β-Si3N4(0001) with 6.0 OH and 6.0 NH per nm², carrying the product of O-H* + Ru(tmm)(CO)3 → O-Ru(CO)3(tmm·H)*, reaction Ru(CO)3(tmm·H)* + H2 → Ru(CO)2(tmm·H)(H2)* + CO, 1.50 nm² supercell
functional: ωB97M-V//r2SCAN+rVV10
remark: not checked against measurements; the slab has a lower form
reaction energy (from the separated reactants to the adsorbed products): 0.36 eV
reaction energy (from the separated reactants to the separated products): 0.53 eV
desorption energy of the gaseous product: 0.17 eV

Si(100) (2×1) reconstructed surface with every dimer atom capped by one Cl, reaction Cl* + Ge2H6 → H* + GeH2(GeH3)Cl, supercell area 1.18 nm², p_gas = 10 Pa
functional: transition-state theory on HSE06-D3(BJ)//r2SCAN+rVV10
remark: r2SCAN+rVV10 missed its lab check on sticking probabilities
Arrhenius activation energy of the reaction from the adsorbed state (250 °C): 1.49 eV
log10 of the rate constant of the reaction from the adsorbed state in s⁻¹ (250 °C): -2.9
log10 of the reverse rate constant in s⁻¹ (250 °C): 1.8
log10 of the reaction probability per collision (250 °C): -16.2

gaseous LaBr, name: lanthanum monobromide
functional: binary-encounter-Bethe (BEB) theory on Hartree-Fock orbitals with an ωB97M-V threshold
remark: not checked against measurements; its ionization threshold is unsure; Hartree-Fock's electronic state may differ from DFT's; a ground state's spin is unsure; spin-contaminated
electron-impact ionization rate coefficient (Maxwellian electrons, kT = 2 eV): 4.7e-15 m³/s
electron-impact ionization rate coefficient (Maxwellian electrons, kT = 3 eV): 1.7e-14 m³/s
electron-impact ionization rate coefficient (Maxwellian electrons, kT = 5 eV): 5.3e-14 m³/s
electron-impact ionization rate coefficient (Maxwellian electrons, kT = 10 eV): 1.5e-13 m³/s

gas-phase fragmentation of the CuHCl⁻ anion to Cl⁻ and neutral CuH
functional: ωB97M-V//ωB97X-D3(BJ)
remark: not checked against measurements; the double hybrid and the other functionals disagree
dissociation energy at 0 K: 2.34 eV

O₂ on Ge(100)-(2×1) with each dimer atom capped by a single H, coverage 0.78 per nm², reacted: 2 of its O on 1 Ge, inserted into a surface bond, and in the surface 1 Ge-Ge bond opened
functional: r2SCAN+rVV10
remark: not checked against measurements; other products may be lower
reactive adsorption energy from the gas (negative if exothermic): -1.29 eV

fluorinated m-HfO₂(1̄11) with 18.3 F/nm², reaction Hf(acnac)2* + 2 F* → Hf vacancy + HfF2(acnac)2(g) (acnac = 4-iminopent-2-en-2-olate) at a top Hf atom (originally bonded to already come out onto the surface, 6.3 Å from its site, and has 6 F), restructured surface, 1.31 nm² supercell
functional: RPBE//r2SCAN+rVV10
remark: not checked against measurements; the surface has many rebuilt forms, and lower ones may exist; the surface is metastable, as it has a lower form
desorption energy of the etch product: 0.58 eV

gaseous MoCl4(NEtMe), name: tetrachloro(ethylmethylamido)molybdenum
functional: ωB97X-D3(BJ)
largest Cl-Mo-N angle: 117 degrees

Nb, V_{Nb}-Ag_{Nb} complex, in the lowest-energy configuration along its migration path
functional: DFT (r2SCAN)
remark: a rival form or path lies close; the same calculation in PBEsol missed its lab check
relaxation volume: -8.5 Å³

gaseous bis(tert-butylimido)bis(dimethylamido)molybdenum (Mo(NtBu)2(NMe2)2), C atom (bonded to N and 3 C; one of 2 alike), isolated molecule
functional: HSE06 ΔSCF on r2SCAN+rVV10 geometries
remark: its lab check passed, but lacked some of these elements
core-level C 1s binding energy (from the vacuum level, calibrated to one measured line): 291.10 eV
core-level C 1s binding-energy shift (relative to C bonded to 4 H in gaseous CH4): 0.26 eV

elementary step SiFI₂* + * → SiI₂* + F* on C54-TiSi₂(111) with Si termination
functional: optB88-vdW//rev-vdW-DF2
remark: not checked against measurements
reaction energy (each species adsorbed separately): 0.26 eV

gaseous CoMe(CO)⁺, quartet, cation of: carbonyl(methyl)cobalt
functional: ωB97X-D3(BJ)
shortest Co-C distance (center to ligand): 1.928 Å
longest Co-C distance (center to ligand): 2.066 Å
C-Co-C angle: 136 degrees

HfCp2Cl2 adsorbed on Si0.5Ge0.5(100)-(2×1), with one H on each dimer atom, coverage 0.82 per nm², intact
functional: ωB97M-V//r2SCAN+rVV10
remark: not checked against measurements; one random arrangement of the alloy
adsorption energy (negative if bound): -0.77 eV